Simulation summary

According to r2SCAN+rVV10, monoclinic PrSeBr [P21/c, #14] has a formation energy of -2.19 eV/atom.